hybrid DFT (HSE06) gives MnGeO$_3$ ilmenite a calculated least direct gap of 3.66 eV.